DFT results

NiTeO3 in No. 62 / r2SCAN / calculated direct gap Eg^dir: 2.30 eV
AlOCl in No. 59 / HSE06 / calculated direct gap Eg^dir: 7.48 eV / density: 2.60 g/cm^3 / formation energy with respect to competing phases: -4 meV atom⁻¹ [experiment: density = 2.6 g/cm³ (powder, X-ray density, X-ray diffraction)]
BaSrBeP2 in No. 12 / HSE06 / calculated direct gap Eg^dir: 1.50 eV
Mg3Fe2H14 in No. 115 / r2SCAN / calculated direct gap Eg^dir: 2.56 eV
BeGa3SbTe4 in No. 1 / HSE06 / calculated direct gap Eg^dir: 2.03 eV
KScS2 in R-3m / HSE06 / calculated direct gap Eg^dir: 3.72 eV
Cs2Zn3N2S in No. 2 / r2SCAN / calculated direct gap Eg^dir: 1.73 eV
Na2GeO3 in No. 36 / r²SCAN+U / calculated direct gap Eg^dir: 4.06 eV
BiO2 in No. 15 / HSE06 / calculated direct gap Eg^dir: 2.17 eV [experiment: optical gap = 2.0 eV (monoclinic, powder, UV-Vis diffuse reflectance)]
LiCaAs in No. 62 / HSE06 / calculated direct gap Eg^dir: 1.80 eV
rock-salt CsF / r²SCANh / calculated direct gap Eg^dir: 7.15 eV / density: 4.67 g/cm^3 / formation energy with respect to competing phases: -355 meV atom⁻¹ [experiment: density = 4.627 g/cm³ (NaCl structure)]
CdI2-type HfS2 / r²SCAN+rVV10 / calculated direct gap Eg^dir: 2.19 eV